First-principles data

When a hexagonal BaNi3Si2(0001) slab (space group #194) (NSP calculation) is calculated with PBEsol, the work function Φ is 1.85 eV.
When an orthorhombic LuFe4Ge2(130) slab (space group #58) is calculated with r²SCAN, the work function Φ is 4.22 eV.